Computed values

FeRu<sub>2</sub>(CO)<sub>6</sub>Cl<sub>6</sub>·8H<sub>2</sub>O (space group P-1, triclinic) was studied in r2SCAN+U+rVV10, where its mean Bader charge (Fe) equals 1.57 e, its mean Bader charge (Ru) equals 1.16 e, its mean Bader charge (H) equals 0.62 e, its mean Bader charge (C) equals 1.12 e, its mean Bader charge (O) equals -1.21 e and its mean Bader charge (Cl) equals -0.60 e.
Within r2SCAN+U+rVV10, cesium iron chloride (Cs<sub>2</sub>FeCl<sub>5</sub>) (space group P2<sub>1</sub>/c, monoclinic) is found to have a mean Bader charge (Cs) of 0.88 e, a mean Bader charge (Fe) of 1.62 e and a mean Bader charge (Cl) of -0.67 e.
pyrite-type zinc fluoride was studied in DFT-r2SCAN, where its mean Bader charge (Zn) equals 1.53 e and its mean Bader charge (F) equals -0.77 e.
Within r2SCAN+rVV10, C<sub>6</sub>H<sub>8</sub>N<sub>2</sub>O<sub>6</sub> (space group C2/c, monoclinic) is found to have a mean Bader charge (C) of 0.98 e, a mean Bader charge (H) of 0.52 e, a mean Bader charge (O) of -1.24 e and a mean Bader charge (N) of -1.28 e.
Within DFT-r2SCAN, intermetallic Ca<sub>6</sub>PdAg<sub>3</sub> (space group P2<sub>1</sub>/m, monoclinic) is found to have a mean Bader charge (Ca) of 1.26 e, a mean Bader charge (Pd) of -2.08 e and a mean Bader charge (Ag) of -1.82 e.
Within DFT-r2SCAN, CaY2O4 (space group Fd-3m) is found to have a mean Bader charge (Ca) of 1.59 e, a mean Bader charge (Y) of 2.18 e and a mean Bader charge (O) of -1.49 e.
intermetallic La<sub>8</sub>PdCu<sub>2</sub> (space group C2/m, monoclinic) was studied in DFT-r2SCAN, where its mean Bader charge (La) equals 0.68 e, its mean Bader charge (Pd) equals -1.99 e and its mean Bader charge (Cu) equals -1.71 e.
Within DFT-r2SCAN, SmRuAsO (space group P4/nmm, tetragonal) is found to have a mean Bader charge (Sm) of 2.07 e, a mean Bader charge (Ru) of -0.23 e, a mean Bader charge (As) of -0.45 e and a mean Bader charge (O) of -1.39 e.